{"compound": "(010) orthorhombic MnFe5Co2 surface", "space_group": "Cmm2", "system": "9.9 Å thick film", "method": "MACE-MPA-0 (machine-learned potential)", "surface energy σ [J m-2]": 2.37}
{"compound": "(10-10) hexagonal TiCoSn surface", "space_group": "P63/mmc", "system": "11.4 Å thick film", "method": "r2SCAN-L", "remark": "doubtful: it includes the strain energy of another functional's geometry", "surface energy σ [J m-2]": 1.76}
{"compound": "orthorhombic ordered SrAu2Ga1.5Al0.5", "space_group": "C222", "method": "r2SCAN", "N(E) within ~0.4 eV of E_F [states/eV per atom]": 0.413}
{"compound": "Hf3ZrS7Se", "space_group": "Pm", "system": "neutral S vacancy (site 1 of 7), 24-atom cell, from the pure elements", "method": "MS1", "remark": "doubtful: it includes the strain energy of another functional's geometry", "defect formation enthalpy ΔH_f [eV]": 4.07}
{"compound": "tetragonal WCr2PtN", "space_group": "P4/mmm", "method": "r2SCAN", "cell parameter a [angstrom]": 3.948, "lattice parameter c [angstrom]": 4.027}
{"compound": "(10-10) hexagonal Y2RuFe3 surface", "space_group": "P63/mmc", "system": "8.7 Å thick film", "method": "PBEsol", "surface energy σ [J m-2]": 1.62}
{"compound": "(11-20) LiNbO3-type LiReO3 surface", "system": "5.1 Å thick film", "method": "r2SCAN+rVV10", "remark": "doubtful: it includes the strain energy of another functional's geometry", "surface energy σ [J m-2]": 1.48}
{"compound": "L12 AuCu3", "method": "WC", "N(E) within ~0.4 eV of E_F [states/eV per atom]": 0.270}
{"compound": "orthorhombic Sr4Zn3Ga", "space_group": "Pmm2", "system": "neutral missing Sr atom (v_Sr) (next to 4 Ga and 3 Zn), 32-atom supercell, elemental reference states", "method": "r2SCAN+SOC", "remark": "doubtful: it includes the strain energy of another functional's geometry", "defect formation enthalpy ΔH_f [eV]": 1.87}
{"compound": "rhombohedral Sc2AsTe", "space_group": "R-3m", "system": "Br substituting for Te (Br_Te), 1-in-7 replacement", "method": "r2SCAN", "N(E) within ~0.4 eV of E_F [states/eV per atom]": 0.473}
{"compound": "orthorhombic ordered Sr0.25Ca0.75Ag", "space_group": "Pmm2", "system": "neutral missing Sr atom (v_Sr), supercell of 32 atoms", "method": "r2SCAN", "N(E) within ~0.4 eV of E_F [states/eV per atom]": 0.522}
{"compound": "tetragonal ordered Ba0.5Sr0.5CdCr2O8", "space_group": "P-4m2", "method": "LDA+U", "remark": "doubtful: it includes the strain energy of another functional's geometry", "formation energy referenced to the I-4m2 phases of SrCdCr2O8 and BaCdCr2O8 [meV atom⁻¹]": 3.742}